crystal & space group & case & functional & remark & result \\
\hline
Me-amd* + SiH* formation from SiHN(C(CH$_{3}$)(NCH$_{3}$))(CH$_{3}$)* on (111)-oriented, Si-terminated NiSi$_{2}$ & - & Me-amd: N,N'-dimethylacetamidinate & rev-vdW-DF2 & the barrier may be too low, as DFT didn't follow the whole path & N-Si distance in the transition state (breaking bond) 2.99 Å; magnitude of the transition state's imaginary frequency (rigid slab) 31 cm-1; net Bader charge on the adsorbate in the transition state -0.64 e; zero-point correction to the forward barrier -0.11 eV \\
the aqueous cleavage of the Si-N bond of Si(OH)3-N(SiH3)2 (a cluster model of silicon nitride) by HF2⁻ with NH4⁺ & - & 3 further explicit waters, etchant at 1 mol/L, its parts already together, associative path & ωB97M-V/SMD//B3LYP-D4 & this method missed its lab check; ωB97M-V's Si-N barriers are far below those from measured etch rates & gas-phase electronic part of the Gibbs energy barrier at 25 °C 11.7 kJ/mol; continuum solvation part of the Gibbs energy barrier at 25 °C -20.8 kJ/mol; zero-point part of the Gibbs energy barrier at 25 °C 14.7 kJ/mol; thermal enthalpy part of the Gibbs energy barrier at 25 °C -1.3 kJ/mol; entropic (-TΔS) part of the Gibbs energy barrier at 25 °C 58.4 kJ/mol \\
Al,Gd-codoped t-Hf$_{0.5}$Zr$_{0.5}$O$_{2}$ (P42/nmc) with 6.25% Al and 6.25% Gd on the cation sublattice and 3.12% of O sites vacant for charge compensation & - & σ = 0, single SQS configuration, Hf$_{14}$Zr$_{14}$Al$_{2}$Gd$_{2}$O$_{62}$ & hybrid DFT (HSE06) & not checked against measurements; the tetragonal cell is distorted, and is tetragonal only on average & shortest edge of the pseudocubic cell 5.100 Å; middle edge of the pseudocubic cell 5.104 Å; longest edge of the pseudocubic cell 5.162 Å \\
IrAl & Pm$\bar{3}$m & off-center H on the Al site & RPBE + defect scattering theory & not checked against measurements; may not be converged with the cell's size; spin-orbit coupling would change it & residual resistivity in the dilute limit 4.11 μΩ cm per at.% \\
tungsten carbide & P$\bar{6}$m2 & randomly distributed N_C substitutional defects, 6% of C sites, equivalent to 2.9 per 100 total lattice sites & DFT-PBEsol & - & density 15.9 g/cm³; volume change from the perfect crystal with as many sites (uncertain by 0.5 points or more) -0.2 % \\
amorphous mixed oxide of indium, gallium and zinc in the atomic proportions 2:1:2 & - & O atom (neighbours Zn at 1.98 Å (which has 4 O), In at 2.05 Å (4 O), Zn at 2.10 Å (4 O), In at 2.12 Å (6 O)), no defects, quench #2, broadening = 1 eV, energy calibrated to expt. ZnO peak & r2SCAN with a full core hole & not checked against measurements; a learned potential made the glass & peak cross-section of the O K-edge absorption (1st of 2 peaks) 1.09 Mb; peak cross-section of the O K-edge absorption (2nd of 2 peaks) 0.79 Mb \\
SiSiSi(ads) → Si$_{2}$(ads) + Si(ads) on the Rh(211) surface & - & - & harmonic transition-state theory on rev-vdW-DF2 & this method missed its lab check on barriers; an adsorbate's atoms are at most weakly bonded to each other; the barrier may be too low, as DFT didn't follow the whole path & log10 of the forward rate constant in s⁻¹ (200 °C) 7.5; log10 of the forward rate constant in s⁻¹ (300 °C) 8.4; log10 of the forward rate constant in s⁻¹ (400 °C) 9.1; log10 of the backward rate constant in s⁻¹ (300 °C, per site at unit coverages) 6.1 \\
molybdenum deposition via MoBr$_{4}$(g) → Mo(s) + 2 Br$_{2}$(g) & - & - & r2SCAN+rVV10//rev-vdW-DF2 & this method missed its lab check, putting depositions too far uphill & electronic reaction energy 3.32 eV; reaction free energy with each gas at 1 bar (200 °C) 2.84 eV; reaction free energy with each gas at 1 bar (300 °C) 2.74 eV; reaction free energy with each gas at 1 bar (400 °C) 2.65 eV \\
wurtzite-type ZnO with sodium substituted on 4.17% and scandium on 4.17% of the cation sites & - & fully relaxed, one Zn$_{44}$Na$_{2}$Sc$_{2}$O$_{48}$ SQS, lowest unconstrained polarization switching pathway found for 48 f.u. & HSE06 on r2SCAN+rVV10 geometries & - & theoretical band gap (at the transition state) 2.68 eV \\
silicon nitride wet-etch step in which H2O cleaves the Si-N bond of the model cluster Si(NH$_{2}$)$_{2}$F-NHSiH$_{3}$ in aqueous solution & - & neat H₂O, associative path, 6 added explicit H₂O & ωB97M-V/SMD//B3LYP-D4 & this method missed its lab check; the change with temperature is unreliable; ωB97M-V's Si-N barriers are far below those from measured etch rates & Gibbs energy barrier at 80 °C (largest rise from the reactants or any minimum reached first) 71.7 kJ/mol; log10 of the Eyring rate per bond in s⁻¹ (80 °C, in pure water) 2.3; Gibbs energy barrier at 160 °C (largest rise from the reactants or any minimum reached first) 89.3 kJ/mol; log10 of the Eyring rate per bond in s⁻¹ (160 °C, in pure water) 2.2 \\
InGaZnO$_{4}$ with an amorphous structure & - & O atom (bonded to 1 In, 1 Ga and 1 Zn; to 1 In, 2 Ga and 1 Zn without the defect; 3.22 Å from the defect) at interstitial H (charge -1; as a hydroxyl; nearest metals Zn at 2.2 Å, Zn at 2.3 Å, Ga at 2.4 Å, In at 2.7 Å and In at 3.0 Å) & HSE06 on r2SCAN geometries & such values missed their lab check; a learned potential made the glass; it may ionize in a larger cell; metals trap two of the electrons, and in HSE06 such forms are almost never as stable as charge +1; includes a lasting rearrangement of the glass & quadrupole coupling C_Q of ¹⁷O -4.22 MHz \\
4H-SiC(0001) with 1 ML of OH (one atop each surface Si) & - & MoCl5 adsorbed, in-plane cell area 0.98 nm² & transition-state theory on HSE06-D3(BJ)//r2SCAN+rVV10 & not checked against measurements; on the hexagonally stacked one of this polytype's two terraces & log10 of the rate constant of molecular desorption in s⁻¹ (150 °C) 10.9; log10 of the rate constant of molecular desorption in s⁻¹ (250 °C) 12.0; log10 of the rate constant of molecular desorption in s⁻¹ (350 °C) 12.8 \\
gas-phase reaction SnH3(NEtMe) → SnH2 + HNEtMe & - & - & PBE0-D3(BJ) & not checked against measurements & reaction enthalpy at 298 K 65.6 kJ/mol; reaction entropy at 298 K and 1 bar 156 J/(mol K) \\
the aqueous conversion of [MgCl(OH)(H2O)4] (octahedral, singlet) to [MgCl(OH)(H2O)2] (tetrahedral, singlet) & - & balanced by liquid water & ωB97M-V/SMD//B3LYP-D4 with no outer waters & not checked against measurements & standard Gibbs energy change at 25 °C 4.9 kJ/mol \\
substitutional Al on the Ga site plus added F near the a-SiO$_{2}$/a-InGaZnO$_{4}$ heterointerface (interface model 2) & - & 4.1 Å into the a-InGaZnO$_{4}$ from interface 1 & hybrid DFT (HSE06) & one site in one model; not checked against measurements & binding energy (positive if bound) relative to a free F atom (charge 0 before and after) 1.48 eV \\
Cu2O(100) with 5.6 bridging OH per nm² (a model of copper's native oxide) & - & reaction [C5H7O2]* + Ru(tmm)(CO)3 → [C5H7O2]Ru(tmm)(CO)2* + CO (Ru(tmm)(CO)3 = tricarbonyl(trimethylenemethane)ruthenium) at a full inhibitor layer of acetylacetone (enol) (bound by Hacac + OH* → C5H7O2* + H2O; 2.8 per nm²), less one molecule per cell,, 1.43 nm² cell & HSE06-D3(BJ)//r2SCAN+rVV10 & not checked against measurements; an unconfirmed saddle & transition-state energy (relative to the separated reactants) 1.67 eV; activation barrier (from the adsorbed state) 2.38 eV \\
Si–N bond cleavage in Si(NH$_{2}$)$_{3}$-N(SiH$_{3}$)$_{2}$ (silicon nitride cluster model) via acid hydrolysis with aqueous H$_{3}$O⁺ & - & extra explicit waters: 3, etchant: 1 M, mechanism: associative & PBE0-D3(BJ)/SMD//B3LYP-D4 & this method missed its lab check; the change with temperature is unreliable; probably overstates the barrier, as another protonated group would leave first; ωB97M-V's Si-N barriers are far below those from measured etch rates & log10 of the Eyring rate per bond in s⁻¹ (80 °C, 1 mol/L of etchant) 1.7; log10 of the Eyring rate per bond in s⁻¹ (160 °C, 1 mol/L of etchant) 3.5 \\
gas-phase dissociative ionization e⁻ + W(C2Me2)(CO)4 → W(CO)4⁺ + MeC≡CMe + 2 e⁻ & - & C2Me2: 2-butyne & PBE0-D3(BJ)//ωB97X-D3(BJ) & not checked against measurements & thermochemical threshold energy at 0 K 10.76 eV \\
amorphous In-Ga oxide (In:Ga = 1:1) & - & O atom (bonded to 2 In and 1 Ga at 1.90 to 2.14 Å), defect-free, quenched sample 2 & LAK on r2SCAN geometries & such values missed their lab check; a learned potential made the glass & quadrupole coupling C_Q of ¹⁷O 5.61 MHz \\
titanium trialuminide & I4/mmm & $\mathrm{Mg_{Al}}$ defect, energetically preferred site among the inequivalent ones & optB86b-vdW on r2SCAN geometries & not checked against measurements & solution energy (against bulk Mg and bulk Al) 0.98 eV \\
HfRhSn & P-62c & r2SCAN structure & PBEsol + Boltzmann transport with a constant mean free path & the same calculation in r2SCAN missed its lab check; so anisotropic that a polycrystal's value can lie far from the mean & ordinary weak-field Hall coefficient at 295 K (negative if electron-like) (field along a) -5.16 ×10⁻¹⁰ m³/C; ordinary weak-field Hall coefficient at 295 K (negative if electron-like) (field along c) -28.1 ×10⁻¹⁰ m³/C; ordinary weak-field Hall coefficient at 295 K (negative if electron-like) (averaged over directions) -12.8 ×10⁻¹⁰ m³/C \\
H-covered Ge(111) & - & reaction Si3H8(g) + H* → SiH3* + Si2H6(g) (exchange with a surface group; the two bonds swap partners) at a surface Ge atom, 1.25 nm² cell & ωB97M-V//r2SCAN+rVV10 & not checked against measurements & activation barrier (from the adsorbed state) 2.45 eV; transition-state energy (relative to the separated reactants) 2.04 eV; reverse barrier (from the adsorbed products) 2.74 eV; overall barrier (largest rise from any state to a later one, desorption included) 2.45 eV \\
gas-phase reaction between HfCl$_{4}$ and SiH$_{2}$ yielding the insertion product Hf(SiH$_{2}$Cl)Cl$_{3}$ & - & - & CCSD(T)//ωB97X-D3(BJ) & the same calculation in ωB97M-V missed its lab check on transition metals' reaction enthalpies; the bond is only partly broken in the product & reaction enthalpy at 298 K -119.1 kJ/mol \\
the sublimation SnCl2(s) → SnCl2(g) & - & chain structure, space group Pnma, 4 formula units per primitive cell & PBE0-D4//rev-vdW-DF2 & the same calculation in rev-vdW-DF2 missed its lab check on differences between like compounds & static sublimation energy (no vibrations) 141.0 kJ/mol; sublimation enthalpy at 298 K 136.3 kJ/mol; D4 dispersion part of the static sublimation energy 68.4 kJ/mol \\